First-principles data

[r2SCAN with independent particles and HSE06's gap] Cr2O4F (P4/n), gap: HSE06, wavelength: 193, thickness: 500: absorption coefficient at 193 nm = 80.67 per μm, limiting solar efficiency of a film 500 nm thick = 6.6 %, electronic permittivity by independent particles = 5.57, Abbe number = 7.4